Calculated properties

Formula & Case & Theory & Remark & Zn 1s binding energy shift without final-state effects, relative to the Zn average in the defect-free film [eV] & Initial-state ΔBE(Zn 1s) vs. the same atom without the defect [eV] \\
\hline
amorphous indium gallium zinc oxide with an atomic ratio of In:Ga:Zn = 1:1:2 & Zn atom (bonded to 4 O; 3.47 Å from the defect) at an O vacancy holding one H (charge +1; as H on metal; the missing O was bonded to 2 In and 2 Zn; nearest metals In at 1.9 Å, Zn at 2.5 Å, In at 2.6 Å, Zn at 3.0 Å and Zn at 3.4 Å) & r2SCAN & not checked against measurements; a learned potential made the glass; without the cell's charged background, about 0.2 eV higher per unit of positive charge; with the core hole its sign may differ & 0.47 & 0.19 \\
amorphous InGaZnO4 of low density (5.24 g/cm³) & Zn atom (bonded to 4 O; 2.32 Å from the defect) at an O vacancy (charge +2; the missing O was bonded to 2 Ga and 1 Zn; nearest metals Ga at 1.8 Å, Ga at 2.0 Å, Zn at 2.3 Å, Zn at 3.0 Å and Zn at 3.7 Å) & r2SCAN & not checked against measurements; a learned potential made the glass; includes a lasting rearrangement of the glass; without the cell's charged background, about 0.2 eV higher per unit of positive charge; with the core hole its sign may differ & 0.23 & 0.35 \\